crystal  case  method  remark  core-level S 2p3/2 binding energy (from the vacuum level of the adsorbate-free surface, calibrated to one measured line) [eV]
bare a-Al2O3  S atom (bonded to H and C, and to Al of the surface) of intact adsorbed EtSH, adsorbate coverage of 0.90 per nm²  PBEsol ΔSCF on r²SCAN+rVV10 geometries  its lab check passed, but had no case like this; one small patch, and a learned potential made the glass; at best metastable, as a reacted form is lower  170.30